DFT results

Formula	Space group	Method	Result
K2MgSiS4	I-42m	GGA-PBEsol	elastic stiffness constant C13 10.54 GPa; elastic stiffness constant C33 96.83 GPa; elastic stiffness constant C44 11.45 GPa; Poisson's ratio (Hill) 0.270; isotropic aggregate V_P 4.599 km/s; aggregate shear-wave velocity V_S 2.581 km/s
Sc2SbSe	R-3m	GGA-PBEsol	elastic stiffness constant C13 61.80 GPa; elastic stiffness constant C33 122.8 GPa; elastic stiffness constant C44 66.77 GPa; intraband plasma frequency ω_p (isotropic average) 4.058 eV; Drude ħω_p (ab-plane component) 4.268 eV; ħω_p,c 3.603 eV
Ba3SSe2	P-3m1	GGA-PBEsol	elastic stiffness constant C13 31.51 GPa; elastic stiffness constant C33 64.03 GPa; elastic stiffness constant C44 32.73 GPa; Poisson's ratio (Hill) 0.264; isotropic aggregate V_P 3.883 km/s; aggregate shear-wave velocity V_S 2.200 km/s
Sc2Ti3Ir	R-3m	GGA-PBEsol	elastic stiffness constant C13 95.20 GPa; elastic stiffness constant C33 172.6 GPa; elastic stiffness constant C44 39.72 GPa; maximum local spin moment 0.360 μ_B; Poisson's ratio (Hill) 0.369; isotropic aggregate V_P 4.965 km/s
AgIn2AsS2	I-4m2	SOGGA11	elastic stiffness constant C13 30.79 GPa; elastic stiffness constant C33 54.35 GPa; elastic stiffness constant C44 23.03 GPa; Poisson's ratio (Hill) 0.304; isotropic aggregate V_P 3.658 km/s; aggregate shear-wave velocity V_S 1.940 km/s
SnSi5C6	P3m1	GFN1-xTB (tight binding)	elastic stiffness constant C13 82.61 GPa; elastic stiffness constant C33 424.7 GPa; elastic stiffness constant C44 96.80 GPa; Poisson's ratio (Hill) 0.244; empirically estimated Vickers hardness 18.76 GPa; isotropic aggregate V_P 9.628 km/s
Ca2OS	R-3m	GGA-PBEsol	elastic stiffness constant C13 46.82 GPa; elastic stiffness constant C33 150.3 GPa; elastic stiffness constant C44 59.78 GPa; Poisson's ratio (Hill) 0.244; isotropic aggregate V_P 6.942 km/s; aggregate shear-wave velocity V_S 4.037 km/s
Sr2AuSb	P4/mmm	GGA-PBEsol	elastic stiffness constant C13 31.58 GPa; elastic stiffness constant C33 68.24 GPa; elastic stiffness constant C44 22.36 GPa; intraband plasma frequency ω_p (isotropic average) 3.559 eV; ħω_p,c 5.307 eV; ρ_0λ averaged over transport directions 27.31 10⁻¹⁶ Ω m²